{"compound": "P63/mmc Nb4AlC3(0001) on R-3c RhF3(01-12)", "method": "r²SCAN+rVV10", "remark": "this method failed a lab check: work of separation", "work of separation (WoS) [J m⁻²]": 3.37}
{"compound": "CuBS2(110)/rhombohedral InSe(0001) interface", "method": "r²SCAN+rVV10", "work of separation (WoS) [J m⁻²]": 0.24, "shortest distance across the interface [Å]": 3.37, "interface dipole (ID) [eV]": -0.04}
{"compound": "Fdd2 Ba3P4(110) on P4/nmm PrOCl(001)", "method": "r²SCAN+rVV10", "work of separation (WoS) [J m⁻²]": 0.37, "shortest distance across the interface [Å]": 3.05, "interface dipole (ID) [eV]": -0.72}
{"compound": "SrMg2Bi2(0001)/Bi2Se3O10(100) interface", "method": "r²SCAN+rVV10", "work of separation (WoS) [J m⁻²]": 1.04, "shortest distance across the interface [Å]": 1.87, "interface dipole (ID) [eV]": -1.82}
{"compound": "Zr3Te(110)/Si3Ge(112) [diamond structure (110)] interface", "method": "r²SCAN+rVV10", "remark": "this method failed a lab check: work of separation", "work of separation (WoS) [J m⁻²]": 4.01}
{"compound": "AlInAs2(100) [zincblende (110)]/cubic CdS(110) interface", "method": "r²SCAN+rVV10", "interfacial separation energy per unit area [J m⁻²]": 1.57, "minimum film–substrate interatomic distance [Å]": 2.31, "interfacial dipole step Δ_dip [eV]": 0.14}
{"compound": "P-6m2 MoP(10-10) on Fd-3m C(100)", "method": "r²SCAN+rVV10", "remark": "this method failed a lab check: work of separation", "work of separation (WoS) [J m⁻²]": 2.48}
{"compound": "HgCdTe2(100) [zincblende (110)]/PtS(110) interface", "method": "r²SCAN+rVV10", "work of separation (WoS) [J m⁻²]": 0.80, "shortest distance across the interface [Å]": 2.52, "interface dipole (ID) [eV]": -0.78}
{"compound": "Pb2ZrTiO6(110) [perovskite (100)]/CuScO2(11-20) interface", "method": "r²SCAN+rVV10", "work of separation (WoS) [J m⁻²]": 1.91, "shortest distance across the interface [Å]": 2.22, "interface dipole (ID) [eV]": 0.15}
{"compound": "WSi2(001)/Ti5Se4(110) interface", "method": "r²SCAN+rVV10", "work of separation (WoS) [J m⁻²]": 1.68, "shortest distance across the interface [Å]": 2.50, "ΔΦ (WSi2 relative to Ti5Se4) [eV]": 1.10}
{"compound": "P63mc GaN(10-10) on F-43m SiC(111)B", "method": "r²SCAN+rVV10", "interfacial separation energy per unit area [J m⁻²]": 3.20, "minimum film–substrate interatomic distance [Å]": 1.61, "interfacial dipole step Δ_dip [eV]": -1.88}
{"compound": "Rb2HgO2(001)/AlGaAs2(001) [zincblende (100)] interface", "method": "r²SCAN+rVV10", "work of separation (WoS) [J m⁻²]": 0.64, "shortest distance across the interface [Å]": 1.98, "interface dipole (ID) [eV]": -4.43}